compound & symmetry & case & theory & remark & density of states within about 0.4 eV of the Fermi level [states/eV per atom] \\
\hline
Mo3Si4C7 & R3m & at p = 7.5 GPa & r2SCAN & doubtful: the average over energy may be far from the value at the Fermi level itself, and can even change the other way & 0.336 \\